Formula; Case; Theory; Remark; Stable charge across the gap of β-Ga2O3 [e]
O vacancy with added F near the interface of amorphous Al2O3 on β-Ga2O3(-201); 1.1 Å into the β-Ga2O3 from interface 1; HSE06; "one site in one model; shallow levels aren't counted"; 1